First-principles data

surface-hydroxylated m-HfO2(-111) (2.3 OH_t and 2.3 OH_br per nm²), Sb atom (in C4H12N2Sb; bonded to 2 N, and to O of the surface) of the adsorbed product of the step O-H* + Sb(NMe2)3 → O-Sb(NMe2)2* + HNMe2, adsorbate coverage of 0.76 per nm² | HSE06 ΔSCF on r2SCAN+rVV10 geometries (remark: not checked against measurements; the product may have lower forms; less sure, as electrons probably drifted into a level that the hole pulls down) | core-level Sb 3d5/2 binding-energy shift (relative to Sb bonded to 3 N in gaseous Sb(NMe2)3) 0.60 eV